Simulation summary

## PbMn2Cl6 (P-31m, #162)
r²SCAN+rVV10 results
magnetic moment: 1.11 μB per atom

## (100) Fe5Ni7 surface (C2/m, #12), 10.5 Å film
PBEsol results
magnetic moment: 1.51 μB per atom

## ScVAs2O8 (C2/m, #12)
r²SCAN results
magnetic moment: 0.17 μB per atom

## VCu2Ni (I-4m2, #119)
LDA results
magnetic moment: 0.21 μB per atom